Simulation summary

At the r²SCAN level, a dilute Nb solute in alpha-ZrSi (space group Pnma) shows an E_sol(Nb_Zr) of -1.10 eV, a solution energy of Nb on the Zr site at saturation of 0.39 eV, a Nb_Zr defect relaxation volume ΔV_rel of -5.2 Å^3 and a binding energy E_bind of the Nb–vacancy pair (Nb on the Zr sublattice) of 0.17 eV.